Crystal	Space group	System	expt.	Theory	Remark	Result
Sn2PdNi9	P4/mmm, no. 123	-	-	r2SCAN	-	density of electronic states g(E) within roughly 0.4 eV on either side of the Fermi level 0.965 states/eV per atom; spin polarization around the Fermi energy -47.15 %; largest local spin magnetic moment μ_spin 0.755 Bohr magnetons
Zr5CdPb3	P63/mcm	-	-	mTASK	-	density of electronic states g(E) within roughly 0.4 eV on either side of the Fermi level 0.654 states/eV per atom
NbTiHf4N6	P3m1, no. 156	applied [0001]–[1-100] shear of +3.6%	-	LDA	-	density of electronic states g(E) within roughly 0.4 eV on either side of the Fermi level 0.339 states/eV per atom; strain energy per atom 10.33 meV/atom; τ_shear 8.614 GPa
Sn2Rh	Cmce, no. 64	(010) in-plane biaxial strain of +2%, no out-of-plane cell relaxation	-	r2SCAN	-	density of electronic states g(E) within roughly 0.4 eV on either side of the Fermi level 0.368 states/eV per atom; strain energy per atom 12.83 meV/atom; mean biaxial stress (tension positive) 4.787 GPa
Zr3Hf2Se4Te6	Cm, no. 8	-3% [100] uniaxial strain	-	r2SCAN+D3(BJ)	-	density of electronic states g(E) within roughly 0.4 eV on either side of the Fermi level 0.207 states/eV per atom; strain energy per atom 4.397 meV/atom; uniaxial stress σ (positive in tension) -1.686 GPa
WTa2N3	P3, no. 143	-	-	r2SCAN	-	density of electronic states g(E) within roughly 0.4 eV on either side of the Fermi level 0.398 states/eV per atom
Ir10TiTa	Pmmm, no. 47	(001) in-plane biaxial strain of +2%, no out-of-plane cell relaxation	-	PBEsol	-	density of electronic states g(E) within roughly 0.4 eV on either side of the Fermi level 0.795 states/eV per atom; strain energy per atom 25.97 meV/atom; mean biaxial stress (tension positive) 14.44 GPa
LuLa6Se8	Fm-3m, no. 225	-	-	MS-PBEl	-	density of electronic states g(E) within roughly 0.4 eV on either side of the Fermi level 0.463 states/eV per atom
Al3Ni5	P3m1, no. 156	FM	-	PBEsol	-	density of electronic states g(E) within roughly 0.4 eV on either side of the Fermi level 0.988 states/eV per atom; spin polarization around the Fermi energy -33.79 %; largest local spin magnetic moment μ_spin 0.616 Bohr magnetons
CoFe3Nb2	P6_3/mmc, no. 194	at a pressure of 12 GPa	-	PBEsol	-	density of electronic states g(E) within roughly 0.4 eV on either side of the Fermi level 1.268 states/eV per atom; spin polarization around the Fermi energy 8.40 %; largest local spin magnetic moment μ_spin 0.780 Bohr magnetons; E_MAE (easy axis > 0) 0.019 meV/atom; K_u 0.263 MJ/m³; atomic orbital magnetic moment (most magnetic element) 0.017 Bohr magnetons
SnPbO3	Fd-3m, no. 227	at a pressure of 6 GPa	-	OFR2	-	density of electronic states g(E) within roughly 0.4 eV on either side of the Fermi level 0.606 states/eV per atom
Mo3TiS6Te2	P3m1, no. 156	-	-	LAK	-	density of electronic states g(E) within roughly 0.4 eV on either side of the Fermi level 0.232 states/eV per atom
Ag5Ni3	Cmmm, no. 65	spin-unpolarized	-	r2SCAN	doubtful	density of electronic states g(E) within roughly 0.4 eV on either side of the Fermi level 1.193 states/eV per atom
InAu6O8	Fm-3m, no. 225	-	-	LDA	-	density of electronic states g(E) within roughly 0.4 eV on either side of the Fermi level 0.437 states/eV per atom
HfSc5N5	C2/m, no. 12	at a pressure of 3 GPa	-	HSE06	-	density of electronic states g(E) within roughly 0.4 eV on either side of the Fermi level 0.226 states/eV per atom
Sn3TaTe8	P-3m1, no. 164	-	-	OFR2	-	density of electronic states g(E) within roughly 0.4 eV on either side of the Fermi level 0.508 states/eV per atom
InBiSb2Te6	C2, no. 5	C2 configuration, 54% heteroatomic pairs	-	LDA	-	density of electronic states g(E) within roughly 0.4 eV on either side of the Fermi level 0.447 states/eV per atom
SnPt3Se8	P-3m1	-	-	LDA	-	density of electronic states g(E) within roughly 0.4 eV on either side of the Fermi level 0.205 states/eV per atom
In6CuCoPd8	I4/mmm, no. 139	-	-	PBEsol	-	density of electronic states g(E) within roughly 0.4 eV on either side of the Fermi level 0.528 states/eV per atom; spin polarization around the Fermi energy -34.96 %; largest local spin magnetic moment μ_spin 1.885 Bohr magnetons
Mn3Pd5	P4/mmm	spins ferromagnetic	Mn3Pd5 (orthorhombic, Cmmm): ordered moment 4.2 μB (powder, for Mn, one of two inequivalent Mn sites, neutron diffraction)	revTPSS	-	density of electronic states g(E) within roughly 0.4 eV on either side of the Fermi level 0.478 states/eV per atom; spin polarization around the Fermi energy -14.61 %; largest local spin magnetic moment μ_spin 4.001 Bohr magnetons
MgCd3Te4	P21/m	-	-	revTPSS	-	density of electronic states g(E) within roughly 0.4 eV on either side of the Fermi level 0.230 states/eV per atom
BiGa2MnO8	Cmmm, no. 65	-	-	r2SCAN	-	density of electronic states g(E) within roughly 0.4 eV on either side of the Fermi level 0.205 states/eV per atom; spin polarization around the Fermi energy 88.31 %; largest local spin magnetic moment μ_spin 2.448 Bohr magnetons
ordered Ti3Te0.5S0.5	Pm, no. 6	-	-	HISS+SOC	-	density of electronic states g(E) within roughly 0.4 eV on either side of the Fermi level 0.456 states/eV per atom
Nb8Ni3Au	C2/m	-	-	MS-PBEl	-	density of electronic states g(E) within roughly 0.4 eV on either side of the Fermi level 0.786 states/eV per atom